- YAP (YAlO₃): G0W0 from r2SCAN (with r2SCAN's spin-orbit coupling added) calculated direct QP gap (G₀W₀+SOC) 8.35 eV, smallest vertical gap minus band gap by single-shot GW including spin-orbit effects 0.00 eV